| formula | system | theory | remark | height of the middle anion above the metals' mean at s = 2.01 Å [Å] | height of the middle anion above the metals' mean at s = 2.23 Å [Å] |
|---|---|---|---|---|---|
| an α-In2Se3-type monolayer of Ga2Se3 | at -4% biaxial strain, uniform polarization reversal at fixed lattice, starting with the fourfold metal below and sixfold above, s is the path length over all atoms | r2SCAN+rVV10 | not checked against measurements | 0.04 | 0.00 |